Simulation summary

According to r2SCAN on HSE06 geometries, B on Si's site next to F on O's site in α-quartz SiO2 (space group P3221) (charge -1, spin 1/2, about C1 symmetry, nucleus: O with 2 Si at 1.61 Å, 3.91 Å from the atom with the most spin) (remark: this charge is never the stable one) has an electric quadrupole interaction constant eQV_zz/h of O-17 of -5.10 MHz and a Voronoi atomic spin population ρ of 0.004 electrons. At the PBEsol on HSE06 geometries level, Si on the Hf site in zircon-type HfSiO4 (charge +2, spin 1, about C1 symmetry, nucleus: O with 1 Si at 1.64 Å and 2 Hf at 2.15 to 2.23 Å, 4.46 Å from the atom with the most spin) (remark: a lower, rearranged state exists; the sign means little, as η is near 1) shows an electric quadrupole interaction constant eQV_zz/h of O-17 of 1.80 MHz. At the r2SCAN on HSE06 geometries level, a pair made of an interstitial H atom and an interstitial H atom in monoclinic ZrO2 (space group P21/c) (charge +1, spin 1/2, about C1 symmetry, nucleus: O with 4 Zr at 2.14 to 2.29 Å, 2.14 Å from the atom with the most spin) (remark: this charge is never the stable one) shows an electric quadrupole interaction constant eQV_zz/h of O-17 of -0.41 MHz and a Voronoi atomic spin population ρ of 0.066 electrons. According to r2SCAN on HSE06 geometries, Mg on Hf's site next to a vacancy of O in monoclinic HfO2 (space group P21/c) (charge +1, spin 1/2, on the O site with 3 Hf at a mean 2.08 Å, about C1 symmetry, nucleus: O with 3 Hf at 2.04 to 2.17 Å, 2.58 Å from the atom with the most spin) (remark: this charge is never the stable one; the sign means little, as η is near 1) has an electric quadrupole interaction constant eQV_zz/h of O-17 of 1.45 MHz. According to r2SCAN on HSE06 geometries, a Fe substitutional on Al in α-Al2O3 (space group R-3c) (charge +1, spin 1, about C1 symmetry, nucleus: O with 3 Al at 1.88 to 2.02 Å and 1 Fe at 1.90 Å, 1.9 Å from the atom with the most spin) has an electric quadrupole interaction constant eQV_zz/h of O-17 of -4.14 MHz and a Voronoi atomic spin population ρ of 0.007 electrons. According to r2SCAN on HSE06 geometries, a B substitutional on Si in sinoite (Si2N2O) (charge 0, spin 1/2, about C1 symmetry, nucleus: O with 1 B at 1.45 Å and 1 Si at 1.62 Å, 2.45 Å from the atom with the most spin) has an electric quadrupole interaction constant eQV_zz/h of O-17 of -6.01 MHz and a Voronoi atomic spin population ρ of 0.052 electrons. At the r2SCAN on HSE06 geometries level, a zinc divacancy in ZnGaInO4 (space group P2/m) (Ga and Zn ordered in rows, charge -1, spin 1/2, about C1 symmetry, nucleus: O with 1 O at 1.31 Å and 1 In at 2.27 Å, part of the defect and with the most spin) shows an electric quadrupole interaction constant eQV_zz/h of O-17 of 15.1 MHz and a Voronoi atomic spin population ρ of 0.500 electrons. At the r2SCAN on HSE06 geometries level, the Sr vacancy in tetragonal TiSrO3 (space group I4/mcm) (charge -1, spin 1/2, about C1 symmetry, nucleus: O with 2 Ti at 1.86 to 1.98 Å and 3 Sr at 2.68 to 2.83 Å, 2.79 Å from the atom with the most spin, mean of 2 alike) (remark: this charge is never the stable one; some of the distortion may be the host's own) shows an electric quadrupole interaction constant eQV_zz/h of O-17 of -0.74 MHz and a Voronoi atomic spin population ρ of 0.032 electrons. At the r2SCAN on HSE06 geometries level, a Mg substitutional on Ti in anatase TiO2 (charge -1, spin 1/2, about C2v symmetry, nucleus: O with 3 Ti at 1.93 to 1.99 Å, 2.71 Å from the atom with the most spin, mean of 4 alike) (remark: this charge is never the stable one) shows an electric quadrupole interaction constant eQV_zz/h of O-17 of -1.02 MHz and a Voronoi atomic spin population ρ of 0.047 electrons. At the DD-PBE0 on HSE06 geometries level, an interstitial N atom in ordered Hf0.5Zr0.5O2 (space group Pc) (polar orthorhombic phase, Hf and Zr in alternate (001) planes, charge -2, spin 1/2, about C1 symmetry, nucleus: O with 2 Zr at 2.03 to 2.61 Å and 2 Hf at 2.08 to 2.15 Å, 2.55 Å from the atom with the most spin) (remark: this charge is never the stable one; the sign means little, as η is near 1) shows an electric quadrupole interaction constant eQV_zz/h of O-17 of 0.48 MHz. At the r2SCAN on HSE06 geometries level, a Li substitutional on In in bixbyite In2O3 (charge -1, spin 1/2, on the In site with 6 O at a mean 2.19 Å, about C1 symmetry, nucleus: O with 4 In at 2.16 to 2.28 Å, 2.64 Å from the atom with the most spin) (remark: this charge is never the stable one) shows an electric quadrupole interaction constant eQV_zz/h of O-17 of -1.22 MHz and a Voronoi atomic spin population ρ of 0.111 electrons. According to r2SCAN on HSE06 geometries, a Ga interstitial in β-Ga2O3 (space group C2/m) (charge +2, spin 1/2, about Cs symmetry, nucleus: O with 3 Ga at 1.82 to 1.84 Å, 1.82 Å from the atom with the most spin) (remark: this charge is never the stable one) has an electric quadrupole interaction constant eQV_zz/h of O-17 of 6.04 MHz and a Voronoi atomic spin population ρ of 0.055 electrons. At the r2SCAN on HSE06 geometries level, C on O's site in rutile SnO2 (space group P42/mnm) (charge -1, spin 1/2, about C2v symmetry, nucleus: O with 3 Sn at 1.99 to 2.12 Å, 2.72 Å from the atom with the most spin) shows an electric quadrupole interaction constant eQV_zz/h of O-17 of 5.55 MHz and a Voronoi atomic spin population ρ of 0.002 electrons. At the r2SCAN on HSE06 geometries level, an interstitial N atom in zincite (ZnO) (charge +2, spin 1/2, about Cs symmetry, nucleus: O with 1 N at 1.33 Å and 3 Zn at 2.15 to 2.20 Å, 1.33 Å from the atom with the most spin) (remark: this charge is never the stable one) shows an electric quadrupole interaction constant eQV_zz/h of O-17 of -11.1 MHz and a Voronoi atomic spin population ρ of 0.159 electrons.